Relaxed structures from a DFT study of these cases:
- bis(acetylacetonato)dioxomolybdenum adsorbed on bare TiN(100)
- the reaction MoO2(acac)2 → MoO2(acac)* + acac* (MoO2(acac)2 = bis(acetylacetonato)dioxomolybdenum) on bare TiN(100)
- the reaction MoO2(acac)2 → C10H13MoO6* + H* (by C-H scission, with the H going to the surface's N; MoO2(acac)2 = bis(acetylacetonato)dioxomolybdenum) on bare TiN(100)
- the reaction MoO2(acac)2 → C10H13MoO6* + H* (by C-H scission, on the surface's metal atoms; MoO2(acac)2 = bis(acetylacetonato)dioxomolybdenum) on bare TiN(100)

They can include metastable forms and reference structures, such as a clean host or a free molecule. Learned potentials proposed many of the starting structures, and made any amorphous part.

A slab (C10H14MoN80O6Ti80), relaxed in r2SCAN+rVV10 with the first 80 atoms held:
191
Lattice="13.3585 0 0 0 13.3585 0 0 0 30" pbc="T T F"
N 0 0 6
N 6.679 0 6
Ti 4.676 0.668 6
Ti 11.355 0.668 6
N 2.672 1.336 6
N 9.351 1.336 6
Ti 0.668 2.004 6
Ti 7.347 2.004 6
N 5.343 2.672 6
N 12.023 2.672 6
Ti 3.34 3.34 6
Ti 10.019 3.34 6
N 1.336 4.008 6
N 8.015 4.008 6
Ti 6.011 4.676 6
Ti 12.691 4.676 6
N 4.008 5.343 6
N 10.687 5.343 6
Ti 2.004 6.011 6
Ti 8.683 6.011 6
N 0 6.679 6
N 6.679 6.679 6
Ti 4.676 7.347 6
Ti 11.355 7.347 6
N 2.672 8.015 6
N 9.351 8.015 6
Ti 0.668 8.683 6
Ti 7.347 8.683 6
N 5.343 9.351 6
N 12.023 9.351 6
Ti 3.34 10.019 6
Ti 10.019 10.019 6
N 1.336 10.687 6
N 8.015 10.687 6
Ti 6.011 11.355 6
Ti 12.691 11.355 6
N 4.008 12.023 6
N 10.687 12.023 6
Ti 2.004 12.691 6
Ti 8.683 12.691 6
Ti 0 0 8.112
Ti 6.679 0 8.112
N 4.676 0.668 8.112
N 11.355 0.668 8.112
Ti 2.672 1.336 8.112
Ti 9.351 1.336 8.112
N 0.668 2.004 8.112
N 7.347 2.004 8.112
Ti 5.343 2.672 8.112
Ti 12.023 2.672 8.112
N 3.34 3.34 8.112
N 10.019 3.34 8.112
Ti 1.336 4.008 8.112
Ti 8.015 4.008 8.112
N 6.011 4.676 8.112
N 12.691 4.676 8.112
Ti 4.008 5.343 8.112
Ti 10.687 5.343 8.112
N 2.004 6.011 8.112
N 8.683 6.011 8.112
Ti 0 6.679 8.112
Ti 6.679 6.679 8.112
N 4.676 7.347 8.112
N 11.355 7.347 8.112
Ti 2.672 8.015 8.112
Ti 9.351 8.015 8.112
N 0.668 8.683 8.112
N 7.347 8.683 8.112
Ti 5.343 9.351 8.112
Ti 12.023 9.351 8.112
N 3.34 10.019 8.112
N 10.019 10.019 8.112
Ti 1.336 10.687 8.112
Ti 8.015 10.687 8.112
N 6.011 11.355 8.112
N 12.691 11.355 8.112
Ti 4.008 12.023 8.112
Ti 10.687 12.023 8.112
N 2.004 12.691 8.112
N 8.683 12.691 8.112
Ti 11.361 0.626 10.228
Ti 4.673 0.668 10.225
N 2.669 1.33 10.239
N 9.355 1.332 10.24
Ti 0.665 1.997 10.222
Ti 7.34 1.995 10.224
N 5.343 2.671 10.235
N 12.02 2.663 10.236
Ti 3.345 3.348 10.224
Ti 10.017 3.335 10.223
N 1.337 4.009 10.229
N 8.017 4.007 10.237
Ti 6.012 4.675 10.226
Ti 12.692 4.674 10.222
N 4.011 5.347 10.235
N 10.686 5.345 10.239
Ti 2.011 6.013 10.223
Ti 8.686 6.025 10.226
N 6.681 6.68 10.237
N 13.357 6.688 10.238
Ti 4.681 7.347 10.225
Ti 11.331 7.363 10.217
N 2.666 8.018 10.241
Ti 0.656 8.725 10.22
Ti 7.374 8.673 10.223
N 5.342 9.353 10.244
Ti 3.305 10.028 10.221
Ti 10.046 10.033 10.228
N 1.334 10.687 10.248
N 8.019 10.685 10.244
Ti 6.007 11.355 10.224
N 4 12.023 10.241
N 10.685 12.022 10.241
Ti 1.973 12.659 10.229
Ti 8.715 12.681 10.223
N 6.685 13.351 10.242
N 0.001 0.001 10.261
N 9.352 8.02 10.265
N 12.024 9.354 10.266
Ti 12.686 11.353 10.311
Ti 6.663 0.002 12.234
Ti 2.702 1.347 12.224
Ti 9.352 1.331 12.232
Ti 5.347 2.673 12.233
Ti 12.011 2.7 12.223
Ti 1.338 4.005 12.221
Ti 8.017 3.999 12.228
Ti 4.006 5.341 12.234
Ti 10.688 5.338 12.23
Ti 0.001 6.648 12.217
Ti 6.679 6.679 12.232
Ti 2.681 8.017 12.227
Ti 5.354 9.348 12.229
Ti 8.009 10.689 12.233
Ti 4.003 12.015 12.233
N 11.339 0.69 12.335
N 11.359 7.314 12.305
N 0.682 8.648 12.328
N 9.992 10.018 12.308
N 12.692 11.376 12.307
N 2.024 12.703 12.336
Ti 0.026 0.089 12.361
N 4.675 0.668 12.39
N 0.673 2.016 12.363
N 7.346 2 12.387
N 3.343 3.343 12.394
N 10.016 3.336 12.391
N 6.015 4.675 12.39
N 12.692 4.678 12.394
N 2.007 6.013 12.385
N 8.68 5.991 12.356
N 4.676 7.347 12.387
Ti 9.331 8.018 12.397
N 7.332 8.687 12.362
Ti 12.01 9.342 12.42
N 3.352 10.013 12.363
N 6.009 11.354 12.386
N 8.67 12.694 12.363
Ti 1.325 10.668 12.626
Ti 10.672 12.001 12.655
O 9.392 7.942 14.415
Mo 12.614 11.07 14.372
O 11.974 9.137 14.529
O 1.186 10.713 14.463
O 10.829 11.937 14.462
O 13.259 13.144 14.467
H 1.295 1.987 14.939
H 12.962 2.426 14.935
H 0.982 7.98 15.041
H 8.354 5.706 15.178
C 9.922 7.143 15.249
C 12.239 8.115 15.311
C 0.363 1.872 15.499
C 13.342 0.429 15.597
C 11.288 7.145 15.601
C 8.991 6.181 15.93
C 0.262 8.03 15.865
H 11.609 6.367 16.282
H 0.505 8.944 16.409
O 12.542 10.973 16.446
H 0.468 2.324 16.483
H 9.511 5.422 16.512
H 0.38 7.161 16.509
H 8.329 6.744 16.596
C 13.115 13.252 16.856
C 12.747 11.945 17.234
H 13.242 0.59 17.673
C 12.555 11.636 18.691
H 11.504 11.394 18.866
H 13.134 10.75 18.953
H 12.842 12.463 19.337

A slab (C10H14MoN80O6Ti80), relaxed in r2SCAN+rVV10 with the first 80 atoms held:
191
Lattice="13.3585 0 0 0 13.3585 0 0 0 30" pbc="T T F"
N 0 0 6
N 6.679 0 6
Ti 4.676 0.668 6
Ti 11.355 0.668 6
N 2.672 1.336 6
N 9.351 1.336 6
Ti 0.668 2.004 6
Ti 7.347 2.004 6
N 5.343 2.672 6
N 12.023 2.672 6
Ti 3.34 3.34 6
Ti 10.019 3.34 6
N 1.336 4.008 6
N 8.015 4.008 6
Ti 6.011 4.676 6
Ti 12.691 4.676 6
N 4.008 5.343 6
N 10.687 5.343 6
Ti 2.004 6.011 6
Ti 8.683 6.011 6
N 0 6.679 6
N 6.679 6.679 6
Ti 4.676 7.347 6
Ti 11.355 7.347 6
N 2.672 8.015 6
N 9.351 8.015 6
Ti 0.668 8.683 6
Ti 7.347 8.683 6
N 5.343 9.351 6
N 12.023 9.351 6
Ti 3.34 10.019 6
Ti 10.019 10.019 6
N 1.336 10.687 6
N 8.015 10.687 6
Ti 6.011 11.355 6
Ti 12.691 11.355 6
N 4.008 12.023 6
N 10.687 12.023 6
Ti 2.004 12.691 6
Ti 8.683 12.691 6
Ti 0 0 8.112
Ti 6.679 0 8.112
N 4.676 0.668 8.112
N 11.355 0.668 8.112
Ti 2.672 1.336 8.112
Ti 9.351 1.336 8.112
N 0.668 2.004 8.112
N 7.347 2.004 8.112
Ti 5.343 2.672 8.112
Ti 12.023 2.672 8.112
N 3.34 3.34 8.112
N 10.019 3.34 8.112
Ti 1.336 4.008 8.112
Ti 8.015 4.008 8.112
N 6.011 4.676 8.112
N 12.691 4.676 8.112
Ti 4.008 5.343 8.112
Ti 10.687 5.343 8.112
N 2.004 6.011 8.112
N 8.683 6.011 8.112
Ti 0 6.679 8.112
Ti 6.679 6.679 8.112
N 4.676 7.347 8.112
N 11.355 7.347 8.112
Ti 2.672 8.015 8.112
Ti 9.351 8.015 8.112
N 0.668 8.683 8.112
N 7.347 8.683 8.112
Ti 5.343 9.351 8.112
Ti 12.023 9.351 8.112
N 3.34 10.019 8.112
N 10.019 10.019 8.112
Ti 1.336 10.687 8.112
Ti 8.015 10.687 8.112
N 6.011 11.355 8.112
N 12.691 11.355 8.112
Ti 4.008 12.023 8.112
Ti 10.687 12.023 8.112
N 2.004 12.691 8.112
N 8.683 12.691 8.112
N 0.003 0.002 10.24
Ti 4.66 0.703 10.221
Ti 11.366 0.681 10.222
N 9.351 1.336 10.233
Ti 0.677 2.005 10.241
Ti 7.332 2.008 10.209
Ti 3.36 3.331 10.247
Ti 10.042 3.329 10.22
N 1.342 4.007 10.238
N 8.016 4.011 10.233
Ti 5.974 4.658 10.221
Ti 12.693 4.677 10.198
N 10.683 5.346 10.226
Ti 2.012 6.007 10.241
Ti 8.678 6.019 10.219
N 6.675 6.673 10.241
Ti 4.668 7.321 10.225
Ti 11.37 7.349 10.223
N 2.668 8.012 10.241
N 9.352 8.014 10.234
Ti 0.661 8.668 10.225
Ti 7.345 8.691 10.221
N 5.338 9.344 10.239
N 12.024 9.353 10.238
Ti 3.333 10.011 10.224
Ti 10.016 10.015 10.225
N 1.338 10.691 10.242
N 8.015 10.687 10.235
Ti 6.012 11.352 10.225
Ti 12.693 11.355 10.229
N 4.01 12.028 10.243
N 10.694 12.024 10.236
Ti 2.014 12.721 10.224
Ti 8.695 12.685 10.225
N 6.677 13.356 10.234
N 2.669 1.341 10.268
N 5.343 2.672 10.283
N 12.03 2.672 10.261
N 4 5.341 10.269
N 0.002 6.677 10.262
Ti 13.351 0.011 12.235
Ti 9.367 1.329 12.221
Ti 1.267 4.031 12.233
Ti 8.044 4.018 12.208
N 12.68 4.68 12.239
Ti 10.691 5.346 12.219
Ti 6.684 6.684 12.23
Ti 2.658 8.012 12.236
Ti 9.351 8.013 12.229
Ti 5.341 9.359 12.23
Ti 12.025 9.355 12.236
Ti 1.336 10.685 12.231
Ti 8.015 10.681 12.233
Ti 4.011 12.013 12.231
Ti 10.686 12.018 12.232
Ti 6.696 13.333 12.214
N 4.698 0.624 12.339
N 0.659 2.005 12.326
N 7.386 1.989 12.296
N 6.053 4.699 12.336
N 1.992 6.018 12.331
N 11.357 0.665 12.379
Ti 11.98 2.696 12.388
N 3.318 3.347 12.357
N 10.004 3.344 12.373
N 8.682 6.017 12.375
Ti 13.311 6.689 12.379
N 4.673 7.348 12.375
N 11.335 7.355 12.366
N 0.662 8.689 12.381
N 7.345 8.683 12.387
N 3.337 10.018 12.389
N 10.018 10.02 12.389
N 6.015 11.348 12.387
N 12.691 11.356 12.388
N 2.003 12.69 12.376
N 8.688 12.689 12.395
Ti 2.677 1.313 12.549
Ti 5.39 2.659 12.496
Ti 4.023 5.359 12.541
O 2.689 1.656 14.392
O 12.131 3.105 14.404
Mo 3.827 3.176 14.446
O 3.835 5.078 14.391
O 13.176 6.282 14.403
O 5.73 2.569 14.581
H 7.945 1.016 14.806
H 8.44 2.704 14.799
C 13.193 3.135 15.102
C 0.612 5.637 15.143
H 0.109 1.029 15.167
C 0.725 4.222 15.296
C 7.902 1.948 15.384
C 6.495 2.356 15.649
H 2.58 6.253 15.603
C 0.128 1.872 15.863
H 1.326 7.509 15.877
H 1.523 3.967 15.987
C 1.566 6.452 15.972
H 8.435 1.801 16.321
H 1.086 1.883 16.375
O 3.826 3.178 16.472
H 12.673 1.72 16.578
C 6.035 2.502 16.947
H 1.542 6.151 17.02
C 4.751 2.896 17.325
H 6.747 2.296 17.735
C 4.365 3.026 18.763
H 3.509 2.381 18.978
H 4.048 4.053 18.969
H 5.183 2.766 19.431

A slab (C10H14MoN80O6Ti80), relaxed in r2SCAN+rVV10 with the first 80 atoms held:
191
Lattice="13.3585 0 0 0 13.3585 0 0 0 30" pbc="T T F"
N 0 0 6
N 6.679 0 6
Ti 4.676 0.668 6
Ti 11.355 0.668 6
N 2.672 1.336 6
N 9.351 1.336 6
Ti 0.668 2.004 6
Ti 7.347 2.004 6
N 5.343 2.672 6
N 12.023 2.672 6
Ti 3.34 3.34 6
Ti 10.019 3.34 6
N 1.336 4.008 6
N 8.015 4.008 6
Ti 6.011 4.676 6
Ti 12.691 4.676 6
N 4.008 5.343 6
N 10.687 5.343 6
Ti 2.004 6.011 6
Ti 8.683 6.011 6
N 0 6.679 6
N 6.679 6.679 6
Ti 4.676 7.347 6
Ti 11.355 7.347 6
N 2.672 8.015 6
N 9.351 8.015 6
Ti 0.668 8.683 6
Ti 7.347 8.683 6
N 5.343 9.351 6
N 12.023 9.351 6
Ti 3.34 10.019 6
Ti 10.019 10.019 6
N 1.336 10.687 6
N 8.015 10.687 6
Ti 6.011 11.355 6
Ti 12.691 11.355 6
N 4.008 12.023 6
N 10.687 12.023 6
Ti 2.004 12.691 6
Ti 8.683 12.691 6
Ti 0 0 8.112
Ti 6.679 0 8.112
N 4.676 0.668 8.112
N 11.355 0.668 8.112
Ti 2.672 1.336 8.112
Ti 9.351 1.336 8.112
N 0.668 2.004 8.112
N 7.347 2.004 8.112
Ti 5.343 2.672 8.112
Ti 12.023 2.672 8.112
N 3.34 3.34 8.112
N 10.019 3.34 8.112
Ti 1.336 4.008 8.112
Ti 8.015 4.008 8.112
N 6.011 4.676 8.112
N 12.691 4.676 8.112
Ti 4.008 5.343 8.112
Ti 10.687 5.343 8.112
N 2.004 6.011 8.112
N 8.683 6.011 8.112
Ti 0 6.679 8.112
Ti 6.679 6.679 8.112
N 4.676 7.347 8.112
N 11.355 7.347 8.112
Ti 2.672 8.015 8.112
Ti 9.351 8.015 8.112
N 0.668 8.683 8.112
N 7.347 8.683 8.112
Ti 5.343 9.351 8.112
Ti 12.023 9.351 8.112
N 3.34 10.019 8.112
N 10.019 10.019 8.112
Ti 1.336 10.687 8.112
Ti 8.015 10.687 8.112
N 6.011 11.355 8.112
N 12.691 11.355 8.112
Ti 4.008 12.023 8.112
Ti 10.687 12.023 8.112
N 2.004 12.691 8.112
N 8.683 12.691 8.112
N 0.003 0.006 10.249
Ti 4.642 0.696 10.219
Ti 11.367 0.694 10.242
N 2.669 1.332 10.243
N 9.356 1.336 10.223
Ti 0.702 2.024 10.213
Ti 7.345 1.999 10.217
Ti 10.042 3.342 10.212
N 8.006 4.01 10.231
Ti 5.961 4.67 10.21
Ti 12.672 4.662 10.23
N 4.008 5.346 10.243
Ti 2.037 5.975 10.215
Ti 8.701 6.012 10.226
N 0.006 6.675 10.248
N 6.674 6.677 10.236
Ti 4.659 7.326 10.219
Ti 11.34 7.337 10.238
N 2.664 8.008 10.241
N 9.343 8.022 10.234
Ti 0.666 8.683 10.225
Ti 7.339 8.689 10.216
N 5.337 9.346 10.239
N 12.022 9.347 10.234
Ti 3.338 10.019 10.224
Ti 10.022 10.015 10.215
N 1.338 10.694 10.242
N 8.014 10.685 10.232
Ti 12.691 11.35 10.221
Ti 6.006 11.355 10.22
N 4.005 12.028 10.238
N 10.694 12.024 10.235
Ti 2.01 12.721 10.223
Ti 8.691 12.683 10.226
N 6.669 13.355 10.231
N 5.346 2.667 10.253
N 12.038 2.671 10.293
Ti 3.338 3.335 10.301
N 1.339 4.011 10.258
N 10.685 5.341 10.251
Ti 9.313 1.232 12.2
Ti 7.941 4.051 12.193
Ti 6.675 6.698 12.222
Ti 13.348 6.688 12.243
Ti 2.671 8.018 12.229
Ti 9.332 8.033 12.232
Ti 12.019 9.341 12.232
Ti 5.347 9.366 12.231
Ti 1.329 10.674 12.232
Ti 8.016 10.695 12.23
Ti 4 12.026 12.23
Ti 10.694 12.009 12.231
Ti 6.677 13.327 12.217
Ti 13.354 13.334 12.24
N 4.683 0.637 12.33
N 0.654 1.991 12.343
N 7.353 1.994 12.344
N 3.372 3.326 12.288
N 6.025 4.687 12.331
N 12.696 4.706 12.261
Ti 10.663 5.457 12.332
N 2.001 6.045 12.331
N 11.355 0.666 12.391
Ti 5.405 2.616 12.363
Ti 12.15 2.67 12.423
N 9.958 3.323 12.382
Ti 1.378 4.034 12.428
N 8.653 6.024 12.367
N 4.678 7.368 12.359
N 11.35 7.367 12.41
N 0.671 8.687 12.389
N 7.337 8.689 12.381
N 3.337 10.018 12.384
N 10.017 10.02 12.381
N 6.003 11.349 12.387
N 12.692 11.353 12.385
N 2.001 12.671 12.364
N 8.682 12.67 12.404
Ti 2.649 1.337 12.642
Ti 4.024 5.34 12.61
H 10.183 3.214 13.376
O 11.898 3.205 14.381
Mo 3.151 3.421 14.364
O 4.047 5.166 14.446
O 2.717 1.494 14.459
O 5.177 2.649 14.465
O 1.262 4.174 14.49
H 9.509 4.338 14.77
C 11.662 4.431 14.785
C 10.38 4.984 14.763
H 6.942 0.629 14.868
H 7.739 2.189 14.892
C 0.706 5.161 15.201
H 10.232 5.951 15.228
H 2.323 6.557 15.184
C 12.717 5.311 15.258
C 7.042 1.556 15.447
C 5.711 2.225 15.576
H 12.368 6.183 15.797
C 1.617 6.119 15.891
H 7.461 1.308 16.419
O 3.058 3.401 16.439
H 1.04 6.899 16.385
H 2.226 5.589 16.625
C 5.154 2.342 16.838
C 3.917 2.9 17.222
H 5.756 1.945 17.642
C 3.542 2.909 18.676
H 2.674 2.26 18.82
H 3.238 3.916 18.966
H 4.35 2.572 19.32

A slab (C10H14MoN80O6Ti80), relaxed in r2SCAN+rVV10 with the first 80 atoms held:
191
Lattice="13.3585 0 0 0 13.3585 0 0 0 30" pbc="T T F"
N 0 0 6
N 6.679 0 6
Ti 4.676 0.668 6
Ti 11.355 0.668 6
N 2.672 1.336 6
N 9.351 1.336 6
Ti 0.668 2.004 6
Ti 7.347 2.004 6
N 5.343 2.672 6
N 12.023 2.672 6
Ti 3.34 3.34 6
Ti 10.019 3.34 6
N 1.336 4.008 6
N 8.015 4.008 6
Ti 6.011 4.676 6
Ti 12.691 4.676 6
N 4.008 5.343 6
N 10.687 5.343 6
Ti 2.004 6.011 6
Ti 8.683 6.011 6
N 0 6.679 6
N 6.679 6.679 6
Ti 4.676 7.347 6
Ti 11.355 7.347 6
N 2.672 8.015 6
N 9.351 8.015 6
Ti 0.668 8.683 6
Ti 7.347 8.683 6
N 5.343 9.351 6
N 12.023 9.351 6
Ti 3.34 10.019 6
Ti 10.019 10.019 6
N 1.336 10.687 6
N 8.015 10.687 6
Ti 6.011 11.355 6
Ti 12.691 11.355 6
N 4.008 12.023 6
N 10.687 12.023 6
Ti 2.004 12.691 6
Ti 8.683 12.691 6
Ti 0 0 8.112
Ti 6.679 0 8.112
N 4.676 0.668 8.112
N 11.355 0.668 8.112
Ti 2.672 1.336 8.112
Ti 9.351 1.336 8.112
N 0.668 2.004 8.112
N 7.347 2.004 8.112
Ti 5.343 2.672 8.112
Ti 12.023 2.672 8.112
N 3.34 3.34 8.112
N 10.019 3.34 8.112
Ti 1.336 4.008 8.112
Ti 8.015 4.008 8.112
N 6.011 4.676 8.112
N 12.691 4.676 8.112
Ti 4.008 5.343 8.112
Ti 10.687 5.343 8.112
N 2.004 6.011 8.112
N 8.683 6.011 8.112
Ti 0 6.679 8.112
Ti 6.679 6.679 8.112
N 4.676 7.347 8.112
N 11.355 7.347 8.112
Ti 2.672 8.015 8.112
Ti 9.351 8.015 8.112
N 0.668 8.683 8.112
N 7.347 8.683 8.112
Ti 5.343 9.351 8.112
Ti 12.023 9.351 8.112
N 3.34 10.019 8.112
N 10.019 10.019 8.112
Ti 1.336 10.687 8.112
Ti 8.015 10.687 8.112
N 6.011 11.355 8.112
N 12.691 11.355 8.112
Ti 4.008 12.023 8.112
Ti 10.687 12.023 8.112
N 2.004 12.691 8.112
N 8.683 12.691 8.112
N 0.001 0.009 10.25
N 6.677 0.006 10.235
Ti 4.648 0.693 10.223
Ti 11.369 0.704 10.235
N 2.668 1.334 10.239
N 9.355 1.339 10.236
Ti 0.693 2.024 10.231
Ti 7.354 2.033 10.215
Ti 10.024 3.36 10.226
N 8.01 4.008 10.228
Ti 5.989 4.66 10.225
Ti 12.672 4.653 10.228
N 4.013 5.343 10.238
Ti 2.028 5.977 10.22
Ti 8.685 5.976 10.227
N 6.68 6.675 10.244
Ti 4.663 7.315 10.222
Ti 11.342 7.335 10.235
N 2.667 8.007 10.242
N 9.345 8.009 10.24
Ti 0.664 8.682 10.23
Ti 7.346 8.689 10.225
N 5.339 9.342 10.241
N 12.021 9.346 10.237
Ti 3.339 10.02 10.226
Ti 10.023 10.021 10.225
N 1.338 10.696 10.243
N 8.016 10.686 10.233
Ti 6.012 11.354 10.227
Ti 12.689 11.353 10.228
N 4.008 12.028 10.24
N 10.694 12.034 10.239
Ti 2.009 12.726 10.225
Ti 8.689 12.68 10.224
N 5.347 2.666 10.256
N 12.027 2.674 10.282
Ti 3.338 3.336 10.309
N 1.336 4.01 10.258
N 10.686 5.346 10.25
N 0.003 6.672 10.251
Ti 13.354 0.004 12.242
Ti 9.36 1.339 12.222
Ti 6.682 6.682 12.235
Ti 13.336 6.691 12.247
Ti 2.675 8.015 12.229
Ti 9.351 8.019 12.235
Ti 5.346 9.364 12.233
Ti 12.021 9.353 12.234
Ti 1.331 10.674 12.234
Ti 8.016 10.683 12.232
Ti 4.003 12.026 12.23
Ti 10.681 12.023 12.234
Ti 6.699 13.33 12.22
N 4.683 0.636 12.327
N 0.648 1.995 12.326
N 7.349 1.981 12.314
N 3.365 3.327 12.284
N 10.001 3.326 12.298
N 6.023 4.681 12.298
N 12.694 4.706 12.257
Ti 10.653 5.361 12.348
N 2.002 6.04 12.324
N 11.358 0.675 12.392
Ti 5.399 2.625 12.373
Ti 1.362 4.011 12.424
Ti 7.998 4.01 12.408
N 8.668 6.023 12.364
N 4.682 7.362 12.36
N 11.35 7.355 12.39
N 0.668 8.684 12.392
N 7.344 8.683 12.385
N 3.339 10.018 12.385
N 10.019 10.022 12.388
N 6.012 11.352 12.391
N 12.69 11.358 12.386
N 1.998 12.675 12.362
N 8.689 12.69 12.387
Ti 12.02 2.698 12.505
Ti 4.024 5.336 12.615
Ti 2.653 1.337 12.655
H 7.851 3.891 14.15
O 12.007 3.201 14.387
Mo 3.192 3.403 14.36
O 4.062 5.166 14.44
O 2.693 1.486 14.468
O 5.174 2.586 14.463
O 1.313 4.178 14.482
H 9.591 4.309 14.662
H 6.664 0.336 14.759
H 7.644 1.825 14.813
C 11.736 4.429 14.79
C 10.457 4.951 14.758
C 0.769 5.166 15.208
H 10.297 5.919 15.219
H 2.369 6.586 15.18
C 12.783 5.309 15.279
C 6.904 1.231 15.354
C 5.665 2.041 15.541
H 12.429 6.175 15.824
C 1.687 6.121 15.894
H 7.309 0.891 16.304
O 3.129 3.393 16.438
H 1.11 6.882 16.416
H 2.321 5.588 16.603
C 5.129 2.16 16.81
C 3.955 2.83 17.213
H 5.691 1.677 17.597
C 3.634 2.916 18.676
H 2.562 2.782 18.822
H 3.891 3.915 19.037
H 4.186 2.187 19.265

A slab (C10H14MoN80O6Ti80), relaxed in r2SCAN+rVV10 with the first 80 atoms held:
191
Lattice="13.3585 0 0 0 13.3585 0 0 0 30" pbc="T T F"
N 0 0 6
N 6.679 0 6
Ti 4.676 0.668 6
Ti 11.355 0.668 6
N 2.672 1.336 6
N 9.351 1.336 6
Ti 0.668 2.004 6
Ti 7.347 2.004 6
N 5.343 2.672 6
N 12.023 2.672 6
Ti 3.34 3.34 6
Ti 10.019 3.34 6
N 1.336 4.008 6
N 8.015 4.008 6
Ti 6.011 4.676 6
Ti 12.691 4.676 6
N 4.008 5.343 6
N 10.687 5.343 6
Ti 2.004 6.011 6
Ti 8.683 6.011 6
N 0 6.679 6
N 6.679 6.679 6
Ti 4.676 7.347 6
Ti 11.355 7.347 6
N 2.672 8.015 6
N 9.351 8.015 6
Ti 0.668 8.683 6
Ti 7.347 8.683 6
N 5.343 9.351 6
N 12.023 9.351 6
Ti 3.34 10.019 6
Ti 10.019 10.019 6
N 1.336 10.687 6
N 8.015 10.687 6
Ti 6.011 11.355 6
Ti 12.691 11.355 6
N 4.008 12.023 6
N 10.687 12.023 6
Ti 2.004 12.691 6
Ti 8.683 12.691 6
Ti 0 0 8.112
Ti 6.679 0 8.112
N 4.676 0.668 8.112
N 11.355 0.668 8.112
Ti 2.672 1.336 8.112
Ti 9.351 1.336 8.112
N 0.668 2.004 8.112
N 7.347 2.004 8.112
Ti 5.343 2.672 8.112
Ti 12.023 2.672 8.112
N 3.34 3.34 8.112
N 10.019 3.34 8.112
Ti 1.336 4.008 8.112
Ti 8.015 4.008 8.112
N 6.011 4.676 8.112
N 12.691 4.676 8.112
Ti 4.008 5.343 8.112
Ti 10.687 5.343 8.112
N 2.004 6.011 8.112
N 8.683 6.011 8.112
Ti 0 6.679 8.112
Ti 6.679 6.679 8.112
N 4.676 7.347 8.112
N 11.355 7.347 8.112
Ti 2.672 8.015 8.112
Ti 9.351 8.015 8.112
N 0.668 8.683 8.112
N 7.347 8.683 8.112
Ti 5.343 9.351 8.112
Ti 12.023 9.351 8.112
N 3.34 10.019 8.112
N 10.019 10.019 8.112
Ti 1.336 10.687 8.112
Ti 8.015 10.687 8.112
N 6.011 11.355 8.112
N 12.691 11.355 8.112
Ti 4.008 12.023 8.112
Ti 10.687 12.023 8.112
N 2.004 12.691 8.112
N 8.683 12.691 8.112
N 0.003 0.004 10.245
N 6.676 0.003 10.236
Ti 4.648 0.696 10.23
Ti 11.367 0.689 10.224
N 2.67 1.335 10.24
N 9.354 1.336 10.231
Ti 0.692 2.02 10.229
Ti 7.339 2.004 10.223
Ti 10.042 3.334 10.22
N 8.011 4.01 10.24
Ti 5.961 4.672 10.225
Ti 12.69 4.651 10.218
N 4.007 5.343 10.247
N 10.688 5.343 10.238
Ti 2.033 5.975 10.218
Ti 8.678 6.015 10.223
N 0.005 6.673 10.24
N 6.675 6.675 10.241
Ti 4.666 7.318 10.224
Ti 11.346 7.354 10.224
N 2.669 8.009 10.241
N 9.345 8.015 10.235
Ti 0.666 8.685 10.225
Ti 7.344 8.688 10.226
N 5.339 9.346 10.242
N 12.022 9.35 10.234
Ti 3.34 10.022 10.223
Ti 10.019 10.014 10.224
N 1.339 10.696 10.242
N 8.015 10.688 10.236
Ti 12.689 11.348 10.225
Ti 6.013 11.361 10.227
N 4.008 12.03 10.24
N 10.692 12.027 10.236
Ti 2.013 12.724 10.223
Ti 8.691 12.686 10.224
N 5.345 2.671 10.26
N 12.029 2.669 10.265
Ti 3.336 3.336 10.311
N 1.339 4.008 10.266
Ti 9.351 1.336 12.22
Ti 8.036 4.027 12.218
Ti 10.684 5.353 12.229
Ti 6.672 6.681 12.234
Ti 13.341 6.699 12.218
Ti 2.676 8.022 12.227
Ti 9.347 8.013 12.234
Ti 5.346 9.367 12.234
Ti 12.021 9.355 12.232
Ti 1.332 10.673 12.233
Ti 8.016 10.683 12.233
Ti 4.002 12.027 12.232
Ti 10.682 12.024 12.23
Ti 6.697 13.33 12.227
Ti 0.002 13.351 12.235
N 4.686 0.642 12.334
N 0.651 1.983 12.308
N 3.358 3.33 12.307
N 6.032 4.684 12.336
N 12.667 4.701 12.305
N 1.983 6.044 12.329
N 11.354 0.652 12.357
N 7.363 2.002 12.366
Ti 5.429 2.635 12.356
Ti 12.011 2.659 12.398
N 10.006 3.35 12.357
Ti 1.322 4.004 12.421
N 8.679 6.014 12.391
N 11.352 7.35 12.388
N 4.678 7.362 12.363
N 0.666 8.685 12.391
N 7.344 8.684 12.387
N 3.339 10.02 12.387
N 10.018 10.018 12.388
N 6.013 11.355 12.394
N 12.69 11.354 12.386
N 2 12.677 12.364
N 8.69 12.688 12.392
Ti 3.988 5.345 12.628
Ti 2.644 1.34 12.656
O 11.984 2.76 14.416
Mo 3.071 3.449 14.371
O 2.676 1.501 14.463
O 5.099 2.673 14.467
O 1.141 4.099 14.531
O 3.95 5.203 14.464
H 6.632 0.459 14.87
H 7.585 1.937 14.852
H 9.565 3.417 15.144
H 1.705 6.648 15.062
C 11.672 3.668 15.25
C 0.487 4.927 15.314
C 6.843 1.383 15.429
C 5.578 2.17 15.568
C 12.499 4.753 15.604
C 10.333 3.518 15.917
C 1.256 6.072 15.878
H 12.072 5.478 16.285
H 7.251 1.101 16.396
O 2.963 3.444 16.448
H 10.326 2.589 16.493
H 2.096 5.702 16.469
H 0.624 6.717 16.484
H 10.085 4.349 16.575
C 5.016 2.292 16.83
C 3.811 2.909 17.224
H 5.587 1.838 17.628
C 3.453 2.941 18.682
H 2.496 2.434 18.824
H 3.315 3.978 18.997
H 4.207 2.474 19.311
